First-principles data

Formula	Space group	Method	Electron mass (in the ab plane) [m_e]	Electron mass (along c) [m_e]
GaCdPS	No. 160	r2SCAN	0.13	0.15
BiGdCa$_2$O$_6$	No. 146	r2SCAN	0.70	0.68